{"formula": "hexagonal CoPdSi", "sg": "P-62m", "case": "(10-10)-oriented surface", "xc": "r2SCAN", "E_surf [J/m^2]": 1.81}
{"formula": "orthorhombic Nb10V14GaSn7H2", "sg": "Cmmm", "case": "(010)-oriented surface", "xc": "PBEsol", "E_surf [J/m^2]": 2.07}
{"formula": "rhombohedral K3Cu3P2", "sg": "R-3m", "case": "(0001)-oriented surface", "xc": "r²SCAN+rVV10", "E_surf [J/m^2]": 0.40}
{"formula": "CHA-type SiO2", "case": "(11-20)-oriented surface", "observed": "SiO2 (quartz, P3121): surface energy 0.76 J/m² (single crystal, (11-20) face, 298 K, double cantilever cleavage)", "xc": "r²SCAN+rVV10", "remark": "perhaps lowered by a distortion", "E_surf [J/m^2]": 0.94}
{"formula": "MoSi", "sg": "P213", "case": "(201) surface", "xc": "r2SCAN", "E_surf [J/m^2]": 2.41}
{"formula": "orthorhombic Li2YbMgS3", "sg": "Pnma", "case": "(001)-oriented surface", "xc": "r2SCAN", "E_surf [J/m^2]": 0.64}
{"formula": "monoclinic Cs3SiSe3", "sg": "C2/m", "case": "(11-1)-oriented surface", "xc": "r2SCAN", "remark": "may be polar", "E_surf [J/m^2]": 0.27}
{"formula": "cubic Rb3NbTe4", "sg": "I-43m", "case": "(110)-oriented surface", "xc": "r²SCAN+rVV10", "remark": "perhaps lowered by a distortion", "E_surf [J/m^2]": 0.52}
{"formula": "tetragonal GeNbO4", "sg": "I4_1md", "case": "(110)-oriented surface", "xc": "r2SCAN", "E_surf [J/m^2]": 0.62}
{"formula": "trigonal Ga2IrO6", "sg": "P321", "case": "(0001)-oriented surface", "xc": "r2SCAN", "remark": "may be polar", "E_surf [J/m^2]": 1.06}
{"formula": "monoclinic Ag2SeO3", "sg": "P2_1/c", "case": "(011)-oriented surface", "xc": "r²SCAN+rVV10", "E_surf [J/m^2]": 0.47}
{"formula": "orthorhombic ordered WGe0.5Si1.5", "sg": "Pmma", "case": "(001)-oriented surface", "xc": "r2SCAN", "E_surf [J/m^2]": 1.89}